Calculated properties

HISS run on tetragonal Ag5Al (P4/mmm, no. 123), under 6 GPa finished: volume = 16.3 Å³ per atom